First-principles data

copper monoselenide (CuSe) (I4/m), at the lattice parameters of AuSe by N12 → N(E) within ~0.2 eV of EF 0.421 states/eV per atom
CeAu2Ga2 (I4/mmm) by OFR2 → net magnetization 0.20 μB per atom
CuBiO2 (P2_1/m) by rev-vdW-DF2 → bulk modulus K 51 GPa
TaCoIr (Pmma) by PBEsol+DMFT → max. long-lived d moment (PM state) 0.171 μ_B, maximum short-time (τ = 0) d-shell moment 1.471 μ_B, mass enhancement m*/m 1.260
ScMn6Al2Ge4 (P-6m2), spin-restricted by LDA → N(E) within ~0.4 eV of EF 1.235 states/eV per atom
IrPt12Ga3 (P4/mmm) by BEEF-vdW → N(E) within ~0.4 eV of EF 0.859 states/eV per atom
LiVRhTl (F-43m) by EV93 → optical birefringence (extraordinary minus ordinary) 0.000
La2YScO6 (P-6m2), -3% uniaxial strain along [0001] by r2SCAN → calculated Eg^dir 2.107 eV
Hf2V2CN3 (Cmmm) by PET-OMat-S (machine-learned potential) → volume 10.6 Å³/atom
ZnSiCl6 (R-3) by GW (G0W0 from r2SCAN) → calculated Eg^dir 4.668 eV
Hf3TaBi2As2 (P3m1) by WC → N(E) within ~0.2 eV of EF 0.379 states/eV per atom
Mg4AlGaO7 (P6_3/mmc) by r2SCAN → volume 10.9 Å³/atom
SrN6 (P2_1/m) by PET-OMat-S (machine-learned potential) (remark: without LO-TO splitting) → top zone-centre optical mode 2260 cm^-1
Ru3CuAl4 (Pmmm) by r2SCAN → N(E) within ~0.2 eV of EF 0.221 states/eV per atom
Sb2AlNAs2 (P-3m1) by HSE06 → N(E) within ~0.2 eV of EF 0.195 states/eV per atom
LuHfIn (P4/nmm) by MACE-MPA-0 (machine-learned potential) (remark: without LO-TO splitting) → top zone-centre optical mode 138 cm^-1
TaTiMo5Pd (Immm) by r2SCAN → mass density 10.69 g/cc, mean nearest-neighbour (NN) spacing 2.739 Å, unit-cell parameter a 6.304 Å, unit-cell parameter b 6.324 Å, length of lattice vector c 6.352 Å, average distance from the Mo site to its 8 nearest neighbors 2.739 Å
Cd5Hg2STe6 (Cm), ε_biax = +2.4% in the (001) plane, all other strains zero by PBEsol → average in-plane normal stress (+ tensile, − compressive) 2.102 GPa
ScAg2GaS4 (C2), C2 ordering by r2SCAN → volume 22.8 Å³/atom
VMnCo4Ga2 (R-3m), +1.5% equibiaxial strain in (0001) by r2SCAN → N(E) within ~0.4 eV of EF 0.592 states/eV per atom, degree of spin polarisation around EF 22.76 %, largest local spin magnetic moment μ_spin 3.373 μ_B, strain energy per atom 6.601 meV per atom, average in-plane normal stress (+ tensile, − compressive) 5.785 GPa
HgZn3STe3 (R3m) by r2SCAN → volume 27.8 Å³/atom
gallium niobate (GaNbO4) (P1), P1 configuration, 59% heteroatomic pairs by optB88-vdW (remark: doubtful: it includes the strain energy of another functional's geometry) → energy difference ΔE with respect to the C2/m ordered configuration 76.60 meV per atom
YSc2Ga2N5 (R3m), at the lattice parameters of YSc2In2N5 by LAK → calculated Eg^dir 2.139 eV
Ba2TiBiSe6 (R-3) by HSE06 → calculated band gap 0.00 eV